Al2SnO5 (Cmcm, no. 63), Sn-site vanadium, site fraction 1/6 by r2SCAN+rVV10 → calculated largest spacing between adjacent energy levels near the Fermi level 1.979 eV, calculated HOMO-LUMO energy gap ΔEHL 0.838 eV
AuAg4 (I4/m), (110) surface, 4.5 Å film by r²SCAN → D(E) averaged from about 0.2 eV below to about 0.2 eV above EF 0.237 states/eV per atom
corundum-type dititanium trioxide, Sc_Ti defect, site fraction 1/16 by BEEF-vdW → D(E) averaged from about 0.4 eV below to about 0.4 eV above EF 0.590 states/eV per atom
CaAu4Al8Si (P4mm, no. 99), Ag_Au defect (site 4 of 4), site fraction 1/8 by r2SCAN+SOC (remark: doubtful) → D(E) averaged from about 0.4 eV below to about 0.4 eV above EF 0.248 states/eV per atom
RhAl3 (P42/mnm), neutral Al vacancy (8-fold site), 32-atom cell by HSE06 → D(E) averaged from about 0.4 eV below to about 0.4 eV above EF 0.224 states/eV per atom
Nb2MoVS8 (P-6m2) by rVV10 → bulk modulus K 52 GPa
Sc6Ge2N (Fm-3m) by r²SCAN → average volume per atom 18.5 A^3/atom
ZrMoN2 (Pnma), (010) surface, 7.6 Å film by r2SCAN+SOC → D(E) averaged from about 0.2 eV below to about 0.2 eV above EF 0.398 states/eV per atom
Ir4Cu3Pd (C222) by PBEsol → D(E) averaged from about 0.4 eV below to about 0.4 eV above EF 0.924 states/eV per atom, arithmetic mean of the Voigt and Reuss shear moduli 106.1 GPa, Young's modulus (Voigt–Reuss–Hill average) 282.4 GPa, maximum zone-centre vibrational frequency of the computational cell 246.4 cm^-1, formation energy referenced to the I41/amd phases of IrCu and IrPd -10.28 meV atom⁻¹, νH 0.331
FeSbTe (P2_1/c, no. 14), (001)-oriented surface, 5.9 Å thick film by PBEsol → mean nearest-neighbour (NN) spacing 2.538 Å, separation of the film's two opposite outermost atomic planes 4.086 Å, smallest interatomic separation 2.470 Å
Mg2CdHgSe4 (I-4, no. 82) by WC → hole conductivity effective mass (directional harmonic mean) 0.303 m_e
Al8P3As4Sb (Pm), neutral Al-on-Sb antisite, 64-atom cell by HISS → calculated largest spacing between adjacent energy levels near the Fermi level 1.466 eV, calculated HOMO-LUMO energy gap ΔEHL 1.466 eV
Sc2NiAs, (010)-oriented film, thickness: approx. 9 Å, indexing: ordered cell by HSE06 → calculated electronic band gap 0.00 eV
Pd7Cu2 (P-31m, no. 162), Vac_Pd⁰ defect (next to 6 Cu and 6 Pd), simulation box of 27 atoms by BEEF-vdW → D(E) averaged from about 0.4 eV below to about 0.4 eV above EF 1.281 states/eV per atom
MnFeCo6Ni6 (P-6, no. 174) by r²SCAN → magnetization M 1.48 μB/atom
TiMo2 (I4/mmm, no. 139), Hf_Ti defect, site fraction 1/9 by HSE06 → D(E) averaged from about 0.4 eV below to about 0.4 eV above EF 0.700 states/eV per atom
Sc4HfAl2 (R-3m, no. 166), (10-11)-oriented surface, 12.3 Å thick film by r2SCAN+SOC → work function φ 3.31 eV
Sc2MoGa5 (I4mm) by vdW-DF-C09 → D(E) averaged from about 0.2 eV below to about 0.2 eV above EF 0.442 states/eV per atom
TiMo5IrAg (Pmm2), Pb substituting for Ag, 1 in 4 by PET-OMAD-S (machine-learned potential) → ΔE_sub 0.11 eV
TaCrMo4 (P2/m, no. 10) by r²SCAN → bulk modulus K 255 GPa
V2WFe (Fm-3m, no. 225), (110)-oriented surface, 6.2 Å thick film by r²SCAN (remark: doubtful) → calculated electronic band gap 0.00 eV
BeHg3Te3S (R3m, no. 160) by HSE12s → calculated electronic band gap 1.08 eV
Ti3VC2Sb2 (P3m1), (11-20) surface, 8.0 Å film by LDA → D(E) averaged from about 0.2 eV below to about 0.2 eV above EF 0.569 states/eV per atom
In5PAs4 (I4/mmm, no. 139), (001)-oriented surface, 14.0 Å thick film by HSE06 → D(E) averaged from about 0.2 eV below to about 0.2 eV above EF 0.429 states/eV per atom
VMoN (P4/nmm, no. 129), (100)-oriented surface, 4.3 Å thick film by vdW-DF2 → D(E) averaged from about 0.2 eV below to about 0.2 eV above EF 0.987 states/eV per atom
chalcopyrite magnesium germanium diphosphide, Be_Mg defect, site fraction 1/10 by PBEsol → ΔE_sub 0.65 eV
InSiTe3, two-dimensional crystal by SCAN+rVV10 → electron affinity χ 4.44 eV
NbSn2 (I4/mmm), (100) surface, 9.1 Å film by PBEsol → surface energy per unit area 1.71 J/m^2
Fe4Co3Ni (Pmmm, no. 47), Co_Ni⁰ defect, simulation box of 32 atoms by PBEsol → D(E) averaged from about 0.4 eV below to about 0.4 eV above EF 0.950 states/eV per atom, spin polarization near the Fermi level -67.33 %, net spin magnetic moment per cell 67.77 μB, largest single-site spin moment (m_max) 2.744 μB
ScMoO4F (C2/m, no. 12) by HSE06 → calculated electronic band gap 5.33 eV
lead metastannate (PbSnO3) (C2/m, no. 12), (100)-oriented surface, 6.3 Å thick film by r²SCAN → mean nearest-neighbour (NN) spacing 2.102 Å, separation of the film's two opposite outermost atomic planes 4.620 Å, smallest interatomic separation 1.997 Å
Co4Ni3 (P6_3/m, no. 176), (0001)-oriented surface, 5.9 Å thick film by HSE06 (remark: doubtful: it includes the strain energy of another functional's geometry) → surface energy per unit area 1.68 J/m^2